Relaxed structures from a DFT study of these cases:
- C on O's site with added H near the interface of amorphous Al2O3 on amorphous InGaZnO4
- C on O's site near the interface of amorphous Al2O3 on amorphous InGaZnO4

They can include metastable forms and reference structures, such as a clean host or a free molecule. Learned potentials proposed many of the starting structures, and made any amorphous part.

A periodic cell (Al52CGa20HIn20O157Zn20, charge +1), relaxed in r2SCAN:
271
Lattice="11 0 0 0 11 0 0 0 25.6374" pbc="T T T"
O 7.573 9.479 0.222
O 0.272 9.91 0.247
Ga 8.285 3.748 0.328
In 2.567 3.934 0.508
Zn 6.937 0.249 0.663
Zn 3.551 0.519 0.675
O 5.696 7.184 0.656
Ga 5.687 5.297 1.083
O 8.97 5.315 1.112
In 3.569 7.502 1.076
O 1.384 7.711 1.133
In 9.406 9.075 1.06
O 5.851 3.214 1.18
In 10.951 6.131 1.179
O 3.833 5.378 1.315
O 3.091 2.179 1.64
O 9.074 2.641 1.608
Zn 10.974 2.877 1.645
O 3.347 9.79 1.588
O 0.412 0.958 1.752
Zn 1.469 9.631 1.844
O 0.936 4.444 2.178
O 5.824 0.254 2.339
O 9.649 7.528 2.537
O 8.811 10.576 2.48
Ga 5.801 2.086 2.567
O 6.395 5.535 2.867
Zn 8.457 5.794 2.973
Ga 10.385 0.277 3.101
O 4.308 7.681 3.087
Ga 2.851 1.984 3.434
Zn 8.847 2.844 3.509
O 0.416 9.704 3.508
In 4.292 9.854 3.477
O 1.053 6.683 3.69
O 7.162 2.043 3.818
O 4.602 2.645 3.889
Zn 5.002 4.655 3.978
Ga 1.349 4.842 3.968
Ga 10.744 7.955 3.971
In 7.394 10.881 4.133
O 2.914 0.318 4.158
Zn 2.872 7.09 4.243
O 9.369 4.505 4.266
In 6.042 7.288 4.289
O 1.653 2.976 4.365
O 10.117 1.435 4.506
O 6.034 9.356 4.474
O 3.219 5.167 4.556
O 7.95 6.856 4.974
Zn 1.618 10.141 5.049
O 2.967 8.781 5.138
Ga 5.733 2.375 5.495
O 6.19 4.182 5.522
O 8.785 10.016 5.485
Zn 0.117 2.929 5.644
O 10.677 8.083 5.774
O 0.859 4.869 5.891
O 6.631 0.861 5.952
In 8.27 4.951 5.956
O 5.129 6.776 6.155
In 2.808 3.987 6.349
In 9.805 0.489 6.491
O 4.159 2.265 6.575
In 8.684 8.186 6.577
Zn 0.291 6.491 6.725
O 0.872 10.69 6.763
In 3.919 8.239 6.912
O 9.736 2.58 7.049
Zn 2.747 0.889 7.079
O 1.499 2.482 7.16
O 4.181 10.335 7.29
Zn 5.659 5.328 7.41
O 9.402 6.256 7.382
O 1.773 7.6 7.643
In 6.377 10.764 7.655
O 7.434 4.378 7.789
O 7.069 8.755 7.807
O 4.002 4.46 7.992
Ga 0.903 9.247 7.959
O 8.455 0.363 8.14
In 8.081 2.507 8.517
Ga 4.41 2.675 8.546
O 6.073 1.828 8.663
In 0.218 3.009 8.747
O 10.195 9.024 8.652
Zn 8.513 5.494 9.028
O 4.204 8.239 9.036
O 3.339 1.132 9.084
Ga 3.887 10.166 9.175
O 6.072 6.011 9.368
O 2.014 9.754 9.395
Zn 2.403 7.269 9.506
O 10.963 1.123 9.604
O 9.429 3.78 9.675
In 6.324 8.081 9.652
O 5.693 10.297 9.808
O 1.593 3.93 9.998
In 9.392 10.88 9.966
Zn 1.686 0.527 10.108
O 8.443 7.071 10.221
Ga 10.104 7.9 10.162
O 4.473 3.379 10.385
O 0.603 6.888 10.419
Zn 6.125 1.135 10.542
Ga 4.954 5.158 10.533
O 8.072 1.444 10.575
O 3.506 6.344 10.836
Ga 2.81 3.063 11.167
O 9.882 9.383 11.316
In 0.917 5.201 11.618
O 2.192 1.422 11.714
In 9.18 2.79 11.717
O 5.917 8.109 11.905
Zn 7.806 6.314 11.969
Ga 4.125 7.673 11.95
O 3.372 9.416 11.981
O 5.977 5.267 12.136
O 5.213 1.309 12.189
O 0.023 3.418 12.381
O 2.603 4.259 12.543
O 8.606 4.673 12.463
Zn 4.781 10.556 12.638
O 10.069 1.001 12.796
Ga 0.878 1.372 13.003
Ga 9.789 9.075 13.135
O 8.339 7.867 13.181
Ga 5.825 2.496 13.443
Ga 2.142 9.208 13.363
C 5.801 4.501 13.467
Zn 3.897 5.142 13.549
O 3.407 7.155 13.527
O 0.516 8.289 13.453
O 7.717 2.349 13.649
O 0.348 5.615 13.656
Ga 6.663 8.397 13.681
O 1.515 10.852 13.934
Al 7.943 4.194 14.014
O 6.181 10.149 13.968
Al 0.085 3.955 14.161
O 1.103 2.502 14.425
In 9.183 1.14 14.732
Al 0.522 6.983 14.682
O 9.492 10.009 14.666
H 2.842 3.024 14.837
O 9.475 3.635 14.933
O 7.684 5.669 15.03
O 3.075 9.223 15.033
O 5.754 7.544 15.133
O 5.311 1.56 15.154
Al 5.851 5.585 15.289
Al 3.625 7.514 15.366
Al 6.138 10.998 15.528
O 4.06 5.749 15.586
O 3.185 3.424 15.664
O 1.912 6.807 15.697
Al 1.974 10.493 15.673
O 10.186 7.309 15.753
O 0.756 4.265 16.064
Al 2.414 5.125 16.14
O 7.733 0.445 16.158
Al 1.198 2.449 16.215
Al 8.602 6.593 16.233
Al 9.826 9.054 16.153
O 2.287 1.078 16.317
Al 4.727 2.742 16.35
O 5.863 4.098 16.446
O 8.15 8.373 16.389
O 0.5 9.735 16.381
O 10.492 1.861 16.566
O 5.5 9.789 16.672
Al 9.681 3.517 16.775
Al 6.458 8.204 16.87
O 8.971 5.143 17.235
O 8.006 2.861 17.332
O 6.795 6.398 17.338
O 3.95 7.735 17.297
Al 7.226 4.475 17.547
O 2.76 10.217 17.656
Al 7.847 1.174 17.777
Al 4.236 9.374 17.849
O 4.347 2.036 17.89
O 2.509 5.227 17.891
Al 2.666 1.107 18.149
O 1.543 2.614 18.077
Al 1.014 9.617 18.083
Al 2.756 6.91 18.359
O 10.315 3.515 18.541
O 10.183 9.123 18.505
O 6.443 0.521 18.627
O 1.385 7.978 18.561
Al 10.854 1.788 18.7
Al 1.129 4.333 18.689
O 6.631 8.519 18.671
O 0.879 0.232 18.842
O 9.283 0.81 18.752
O 0.098 5.772 18.889
Al 7.181 6.83 19.137
Al 9.42 5.08 19.208
O 7.422 4.787 19.304
O 8.927 6.889 19.308
Al 10.694 7.464 19.261
Al 5.143 1.556 19.468
O 4.518 9.389 19.644
Al 9.459 10.293 19.645
O 3.381 0.944 19.844
Al 6.351 9.977 19.799
O 3.453 6.752 19.964
O 1.858 4.257 20.369
O 5.939 6.424 20.357
O 0.432 1.928 20.467
O 6.006 2.828 20.453
O 7.975 10.139 20.489
Al 0.944 0.208 20.741
Al 6.158 4.654 20.784
Al 4.824 7.786 20.759
O 5.572 0.386 20.878
O 9.745 4.748 20.934
O 2.07 9.804 20.851
Al 3.758 10.531 20.941
O 0.106 7.512 20.989
Al 2.939 5.489 21.083
O 10.42 10.375 21.08
Al 1.276 3.014 21.506
O 6.17 8.809 21.46
O 4.369 4.579 21.633
Al 6.601 1.683 21.83
Al 0.034 5.816 21.809
Al 1.659 8.198 21.783
O 3.588 8.248 22.02
Al 7.577 9.622 22.138
O 1.8 6.294 22.163
O 8.271 2.354 22.257
O 7.185 4.869 22.303
Al 8.876 4.216 22.401
O 0.978 0.485 22.545
O 2.677 2.469 22.509
O 0.388 3.982 22.645
O 3.86 10.958 22.751
Al 4.136 3.381 22.924
Al 10.585 10.248 22.884
O 6.979 0.11 23.002
O 9.045 9.084 22.992
O 5.606 2.415 23.129
O 9.768 5.959 23.086
Al 2.454 0.863 23.318
O 0.755 8.873 23.278
O 5.014 6.439 23.597
Al 4.134 7.908 23.643
Al 6.569 5.761 23.717
Al 5.342 10.834 23.738
Al 9.261 7.472 23.775
Al 8.707 1.738 23.883
O 9.987 0.532 24.197
O 9.302 3.555 24.224
O 7.565 7.17 24.199
O 5.351 9.127 24.249
Al 0.089 3.936 24.349
O 4.05 3.477 24.691
O 2.816 8.047 24.768
O 2.141 0.524 24.973
Al 5.706 2.649 25.026
Al 1.034 8.394 25.017
O 6.684 4.608 25.104
O 5.19 0.812 25.224
O 7.494 1.952 25.181
O 0.992 5.148 25.221
O 10.259 7.663 25.233
Al 6.548 8.227 25.208
O 0.579 2.57 25.349
Al 0.437 0.738 25.516

A periodic cell (Al52CGa20HIn20O157Zn20, charge +2, net moment 1 μB), relaxed in r2SCAN:
271
Lattice="11 0 0 0 11 0 0 0 25.6374" pbc="T T T"
O 7.567 9.496 0.241
Ga 8.283 3.779 0.327
O 0.274 9.937 0.263
In 2.57 3.966 0.497
Zn 6.945 0.276 0.66
Zn 3.546 0.55 0.675
O 5.688 7.202 0.659
Ga 5.688 5.32 1.084
O 8.956 5.352 1.119
In 3.565 7.518 1.086
In 9.405 9.1 1.067
O 5.864 3.253 1.179
In 10.938 6.162 1.186
O 1.383 7.732 1.157
O 3.834 5.394 1.336
O 3.1 2.219 1.636
O 9.079 2.677 1.608
Zn 10.981 2.917 1.641
O 3.346 9.826 1.596
O 0.43 0.999 1.757
Zn 1.47 9.653 1.85
O 0.922 4.489 2.207
O 5.843 0.297 2.353
O 8.811 10.626 2.462
Ga 5.804 2.13 2.566
O 9.65 7.571 2.573
O 6.387 5.574 2.88
Zn 8.449 5.841 2.976
Ga 10.383 0.324 3.085
O 4.279 7.712 3.104
Ga 2.856 2.027 3.423
Zn 8.848 2.896 3.501
O 0.413 9.752 3.519
In 4.297 9.889 3.472
O 7.156 2.11 3.836
O 1.034 6.731 3.782
O 4.602 2.699 3.888
Zn 4.981 4.701 3.964
Ga 1.343 4.879 3.983
Ga 10.737 8.022 4.01
In 7.384 10.91 4.096
O 2.951 0.374 4.167
O 9.348 4.554 4.279
Zn 2.859 7.149 4.293
In 6.017 7.324 4.298
O 1.677 3.005 4.395
O 10.113 1.483 4.491
O 6.032 9.385 4.467
O 3.208 5.214 4.572
O 7.926 6.899 4.989
Zn 1.639 10.223 5.019
O 2.975 8.851 5.179
O 8.781 10.023 5.434
Ga 5.751 2.407 5.465
O 6.158 4.231 5.553
Zn 0.122 2.939 5.658
O 10.692 8.155 5.841
O 6.588 0.856 5.907
O 0.846 4.849 5.906
In 8.23 4.992 5.95
O 5.098 6.849 6.176
In 2.814 3.998 6.329
In 9.781 0.503 6.441
O 4.175 2.276 6.585
In 8.649 8.224 6.574
Zn 0.258 6.468 6.686
O 0.83 10.725 6.721
In 3.877 8.281 6.973
Zn 2.754 0.902 7.085
O 9.788 2.554 7.072
O 1.547 2.47 7.198
Zn 5.646 5.392 7.398
O 9.388 6.29 7.357
O 4.099 10.407 7.39
O 1.768 7.567 7.579
In 6.33 10.801 7.63
O 7.446 4.411 7.822
O 7.012 8.79 7.774
Ga 0.791 9.175 7.757
O 3.989 4.5 7.976
O 8.419 0.357 8.087
In 8.136 2.529 8.474
Ga 4.502 2.746 8.474
O 6.12 1.839 8.584
O 10.141 8.983 8.619
In 0.334 2.941 8.824
Zn 8.592 5.505 9.003
O 4.147 8.281 9.15
O 1.937 9.678 9.238
O 3.385 1.223 9.329
O 5.948 6.088 9.315
Ga 3.843 10.21 9.273
Zn 2.261 7.382 9.491
O 9.543 3.813 9.629
In 6.314 8.123 9.627
O 10.851 1.095 9.659
O 5.705 10.334 9.794
In 9.27 10.831 9.906
O 1.847 3.659 10.12
Ga 10.075 7.847 10.133
Zn 1.407 0.182 10.192
O 8.378 7.064 10.206
O 4.656 3.382 10.331
O 0.537 6.772 10.352
Zn 6.153 1.235 10.493
O 8.08 1.516 10.53
Ga 4.848 5.209 10.476
O 3.265 6.282 10.841
Ga 3.105 2.413 10.924
O 9.847 9.363 11.276
In 1.225 5.095 11.542
In 9.23 2.879 11.616
O 1.981 1.132 11.688
Ga 4.016 7.724 11.788
O 3.226 9.445 11.815
Zn 7.628 6.295 11.925
O 5.775 8.392 11.898
O 5.074 1.144 12.035
O 5.704 5.638 12.11
O 0.102 3.411 12.3
Zn 5.004 10.305 12.336
O 8.518 4.684 12.423
O 9.849 1.148 12.892
O 2.976 4.333 12.912
Ga 0.726 1.341 12.996
C 3.516 3.11 13.077
Ga 9.749 8.974 13.083
O 8.239 7.819 13.157
Ga 2.128 9.288 13.316
Zn 4.358 5.556 13.448
O 0.52 8.264 13.354
Ga 5.321 2.34 13.456
O 0.496 5.551 13.515
O 3.446 7.34 13.474
H 2.832 2.41 13.55
O 7.066 2.74 13.674
Ga 6.603 8.423 13.72
Al 7.952 4.181 13.995
O 6.17 10.183 13.98
O 1.318 10.82 13.972
Al 0.078 3.939 14.1
O 0.963 2.45 14.411
Al 0.588 6.929 14.536
O 9.485 9.938 14.601
O 9.424 3.592 14.826
In 9.329 1.069 14.913
O 7.399 5.582 14.957
O 3.017 9.273 15.017
O 5.141 1.534 15.249
O 5.743 7.654 15.236
Al 3.609 7.582 15.329
O 4.149 5.736 15.392
Al 6.067 0.042 15.528
O 10.157 7.197 15.519
O 1.953 6.767 15.593
Al 1.888 10.482 15.689
O 3.029 3.453 15.88
Al 5.827 5.788 15.902
O 0.608 4.295 16.017
Al 9.858 8.941 16.022
O 7.713 0.415 16.128
Al 1.396 2.538 16.144
Al 2.401 5.087 16.09
Al 8.576 6.517 16.059
O 2.256 1.029 16.345
Al 4.545 2.769 16.43
O 8.212 8.287 16.365
O 0.441 9.662 16.411
O 10.545 1.868 16.556
Al 9.797 3.559 16.708
O 5.77 4.109 16.673
O 5.494 9.833 16.723
Al 6.537 8.342 16.909
O 8.878 5.117 17.105
O 8.076 2.773 17.26
O 6.688 6.463 17.334
O 3.909 7.716 17.258
Al 7.277 4.269 17.615
O 2.706 10.167 17.685
Al 7.847 1.122 17.776
O 2.463 5.275 17.847
Al 4.196 9.362 17.847
O 4.29 1.969 17.954
O 1.523 2.632 18.079
Al 0.966 9.596 18.132
Al 2.613 1.073 18.184
Al 2.736 6.917 18.372
O 10.282 3.535 18.516
O 1.358 7.951 18.574
O 10.191 9.107 18.625
O 6.446 0.523 18.651
O 9.291 0.79 18.733
Al 10.851 1.803 18.656
Al 1.138 4.34 18.695
O 6.722 8.556 18.687
O 0.868 0.244 18.838
O 0.076 5.76 18.897
Al 7.187 6.832 19.131
O 7.454 4.748 19.302
Al 9.427 5.057 19.262
O 8.918 6.845 19.31
Al 10.678 7.45 19.304
Al 5.101 1.525 19.502
O 4.533 9.358 19.633
Al 9.454 10.311 19.689
Al 6.356 9.989 19.825
O 3.325 0.895 19.902
O 3.461 6.753 19.966
O 5.942 6.408 20.322
O 1.866 4.277 20.371
O 0.424 1.954 20.454
O 5.99 2.817 20.459
O 7.968 10.196 20.535
Al 0.95 0.235 20.74
Al 6.142 4.642 20.793
Al 4.837 7.777 20.765
O 2.026 9.777 20.845
O 5.551 0.367 20.897
O 9.755 4.73 20.976
O 0.085 7.486 21.029
Al 3.727 10.467 20.972
Al 2.944 5.501 21.095
O 10.418 10.418 21.112
Al 1.284 3.021 21.501
O 6.195 8.787 21.457
O 4.377 4.591 21.636
Al 6.596 1.673 21.838
Al 1.637 8.204 21.796
Al 0.05 5.802 21.857
O 3.602 8.304 22.01
O 1.825 6.32 22.183
Al 7.576 9.629 22.164
O 8.259 2.364 22.27
O 7.174 4.885 22.302
Al 8.851 4.217 22.421
O 0.99 0.511 22.545
O 2.688 2.484 22.507
O 0.443 4.015 22.66
O 3.85 10.954 22.773
Al 4.141 3.392 22.925
Al 10.593 10.275 22.898
O 6.97 0.118 23.021
O 9.05 9.1 23.013
O 5.604 2.419 23.135
O 9.774 5.958 23.123
Al 2.461 0.886 23.322
O 0.754 8.893 23.294
O 5.009 6.472 23.571
Al 4.129 7.942 23.642
Al 6.561 5.789 23.712
Al 9.265 7.485 23.787
Al 5.333 10.855 23.755
Al 8.708 1.752 23.891
O 9.996 0.556 24.211
O 9.308 3.566 24.224
O 7.562 7.192 24.203
O 5.349 9.148 24.261
Al 0.092 3.968 24.353
O 4.059 3.507 24.692
O 2.815 8.064 24.778
O 2.14 0.554 24.978
Al 5.711 2.673 25.025
Al 1.036 8.418 25.03
O 6.685 4.634 25.096
O 5.191 0.838 25.241
O 7.497 1.976 25.189
O 0.988 5.178 25.24
Al 6.546 8.247 25.216
O 10.259 7.685 25.251
O 0.587 2.604 25.357
Al 0.442 0.769 25.521

A periodic cell (Al52CGa20HIn20O157Zn20, charge +2, net moment 1 μB), relaxed in r2SCAN:
271
Lattice="11 0 0 0 11 0 0 0 25.6374" pbc="T T T"
O 7.574 9.477 0.225
O 0.27 9.908 0.246
Ga 8.286 3.745 0.325
In 2.572 3.935 0.509
O 5.691 7.181 0.648
Zn 6.942 0.249 0.662
Zn 3.55 0.519 0.673
Ga 5.691 5.297 1.081
O 8.972 5.313 1.108
In 3.57 7.5 1.077
O 1.385 7.709 1.136
In 9.407 9.071 1.059
O 5.863 3.216 1.18
In 10.952 6.129 1.172
O 3.837 5.375 1.329
O 3.1 2.179 1.642
O 9.079 2.64 1.607
Zn 10.98 2.881 1.641
O 3.349 9.794 1.595
O 0.42 0.96 1.75
Zn 1.47 9.632 1.836
O 0.941 4.448 2.182
O 5.836 0.254 2.35
O 9.655 7.527 2.54
O 8.811 10.576 2.48
Ga 5.802 2.089 2.566
O 6.401 5.541 2.868
Zn 8.463 5.795 2.965
Ga 10.385 0.283 3.091
O 4.313 7.684 3.091
Ga 2.858 1.988 3.434
Zn 8.846 2.851 3.502
O 0.419 9.71 3.505
In 4.298 9.859 3.478
O 1.056 6.686 3.71
O 7.161 2.054 3.826
O 4.607 2.655 3.892
Zn 5.004 4.66 3.97
Ga 1.362 4.846 3.969
Ga 10.749 7.964 3.97
In 7.389 10.883 4.123
O 2.936 0.332 4.181
Zn 2.873 7.102 4.241
O 9.376 4.508 4.266
In 6.044 7.29 4.289
O 1.667 2.984 4.37
O 10.123 1.441 4.501
O 6.032 9.358 4.494
O 3.231 5.18 4.575
O 7.955 6.862 4.972
Zn 1.624 10.151 5.031
O 2.973 8.79 5.144
Ga 5.747 2.38 5.485
O 6.192 4.192 5.531
O 8.776 10.019 5.483
Zn 0.127 2.935 5.636
O 10.687 8.104 5.779
O 0.87 4.869 5.901
In 8.274 4.959 5.947
O 6.642 0.869 5.957
O 5.159 6.785 6.183
In 2.822 4.002 6.363
In 9.801 0.498 6.466
O 4.172 2.277 6.583
In 8.683 8.188 6.56
Zn 0.298 6.497 6.705
O 0.882 10.714 6.749
In 3.929 8.241 6.91
O 9.748 2.585 7.049
Zn 2.761 0.888 7.057
O 1.519 2.487 7.163
O 4.2 10.332 7.301
Zn 5.673 5.313 7.402
O 9.412 6.269 7.375
O 1.786 7.608 7.625
In 6.388 10.758 7.649
O 7.441 4.401 7.795
O 7.092 8.755 7.827
Ga 0.912 9.254 7.91
O 4.023 4.463 8.03
O 8.46 0.379 8.129
In 8.079 2.517 8.497
Ga 4.414 2.654 8.54
O 10.215 9.066 8.647
O 6.081 1.821 8.668
In 0.23 3.009 8.732
Zn 8.544 5.505 9.017
O 3.336 1.116 9.091
O 4.22 8.232 9.054
Ga 3.901 10.168 9.183
O 2.019 9.732 9.377
O 6.089 5.984 9.466
Zn 2.396 7.345 9.505
O 10.952 1.163 9.669
O 9.442 3.791 9.659
In 6.338 8.067 9.653
O 5.707 10.286 9.826
In 9.39 10.888 9.943
O 1.612 3.915 9.998
Zn 1.672 0.499 10.092
Ga 10.149 7.95 10.145
O 8.5 7.096 10.206
O 4.465 3.335 10.392
O 0.624 6.919 10.416
Zn 6.131 1.132 10.542
Ga 4.857 5.129 10.487
O 8.073 1.45 10.581
O 3.454 6.348 10.852
Ga 2.801 3.011 11.163
O 9.892 9.412 11.324
In 0.967 5.224 11.58
O 2.162 1.39 11.715
In 9.207 2.804 11.659
Ga 4.149 7.695 11.911
O 5.96 8.035 11.924
Zn 8.064 6.433 11.991
O 3.4 9.435 11.952
O 5.231 1.296 12.199
O 5.553 5.228 12.33
O 10.965 3.53 12.364
O 8.351 4.641 12.376
O 2.606 4.204 12.551
Zn 4.796 10.55 12.645
O 10.056 1.053 12.832
Ga 0.886 1.312 13.032
O 8.382 7.906 13.224
Ga 9.835 9.135 13.151
Ga 2.192 9.168 13.368
Ga 5.798 2.448 13.492
C 5.648 4.462 13.498
Zn 3.69 5.32 13.528
O 3.342 7.276 13.504
O 0.527 8.306 13.458
O 0.424 5.647 13.644
Ga 6.671 8.382 13.7
O 7.675 2.405 13.756
O 1.52 10.812 13.936
Al 8.039 4.179 14.03
O 6.188 10.135 13.976
Al 0.146 3.98 14.14
O 1.128 2.508 14.389
Al 0.524 7.008 14.693
O 9.507 10.023 14.695
In 9.184 1.139 14.771
H 2.878 3.054 14.826
O 9.534 3.704 14.904
O 7.642 5.634 14.985
O 5.732 7.522 15.129
O 3.114 9.253 15.051
O 5.288 1.532 15.183
Al 5.822 5.563 15.323
Al 3.624 7.55 15.393
O 4.02 5.748 15.491
Al 6.131 10.975 15.546
O 3.177 3.419 15.686
O 1.913 6.833 15.714
O 10.167 7.293 15.745
Al 1.976 10.482 15.682
O 0.769 4.269 16.038
Al 2.394 5.132 16.145
O 7.725 0.424 16.166
Al 1.21 2.449 16.192
Al 8.575 6.577 16.209
Al 9.822 9.042 16.184
O 2.278 1.069 16.317
Al 4.707 2.722 16.377
O 8.129 8.357 16.354
O 0.511 9.706 16.377
O 10.484 1.873 16.504
O 5.825 4.098 16.479
O 5.493 9.765 16.679
Al 9.69 3.524 16.759
Al 6.453 8.194 16.879
O 8.954 5.133 17.206
O 8.006 2.849 17.29
O 6.785 6.381 17.308
O 3.952 7.714 17.298
Al 7.222 4.45 17.551
O 2.757 10.206 17.659
Al 7.838 1.169 17.779
O 4.325 2.021 17.91
O 2.518 5.222 17.887
Al 4.231 9.361 17.86
O 1.526 2.61 18.065
Al 1.014 9.609 18.084
Al 2.651 1.093 18.159
Al 2.751 6.903 18.375
O 10.303 3.506 18.523
O 10.167 9.116 18.472
O 6.433 0.514 18.623
O 1.378 7.97 18.562
O 9.287 0.809 18.736
Al 10.853 1.79 18.718
Al 1.135 4.325 18.696
O 6.638 8.5 18.668
O 0.875 0.23 18.832
O 0.095 5.759 18.866
Al 7.179 6.811 19.134
Al 9.419 5.069 19.207
O 7.426 4.775 19.296
O 8.926 6.875 19.288
Al 10.69 7.45 19.252
Al 5.13 1.539 19.483
O 4.519 9.371 19.644
Al 9.457 10.29 19.635
Al 6.35 9.963 19.804
O 3.364 0.924 19.858
O 3.451 6.744 19.973
O 5.935 6.406 20.345
O 1.859 4.251 20.37
O 0.434 1.925 20.467
O 6.005 2.815 20.451
O 7.976 10.14 20.483
Al 0.951 0.201 20.738
Al 6.15 4.639 20.791
Al 4.829 7.771 20.768
O 2.063 9.786 20.838
O 5.567 0.37 20.878
O 9.749 4.739 20.929
O 0.103 7.498 20.978
Al 3.752 10.505 20.952
Al 2.939 5.481 21.094
O 10.425 10.367 21.066
O 6.182 8.793 21.449
Al 1.278 3.008 21.512
O 4.368 4.567 21.634
Al 6.604 1.672 21.833
Al 0.034 5.809 21.814
Al 1.655 8.191 21.78
O 3.591 8.258 22.018
Al 7.58 9.617 22.135
O 1.8 6.293 22.166
O 8.272 2.349 22.255
O 7.184 4.864 22.299
Al 8.875 4.213 22.4
O 0.982 0.477 22.536
O 2.675 2.465 22.514
O 0.391 3.984 22.643
O 3.858 10.952 22.755
Al 4.137 3.373 22.929
Al 10.585 10.243 22.878
O 6.977 0.103 22.997
O 9.048 9.08 22.985
O 5.606 2.405 23.129
O 9.763 5.955 23.081
Al 2.454 0.857 23.319
O 0.754 8.868 23.273
O 5.014 6.441 23.573
Al 4.134 7.911 23.643
Al 6.568 5.761 23.713
Al 5.342 10.834 23.742
Al 9.261 7.469 23.773
Al 8.713 1.738 23.881
O 9.992 0.529 24.19
O 9.305 3.553 24.221
O 7.564 7.17 24.196
O 5.353 9.127 24.247
Al 0.092 3.933 24.349
O 4.056 3.476 24.695
O 2.817 8.045 24.768
O 2.14 0.519 24.973
Al 5.712 2.648 25.026
Al 1.035 8.391 25.015
O 6.684 4.607 25.099
O 5.194 0.811 25.23
O 7.499 1.95 25.179
O 0.997 5.145 25.221
O 10.261 7.659 25.23
Al 6.549 8.227 25.207
O 0.581 2.567 25.347
Al 0.437 0.736 25.514
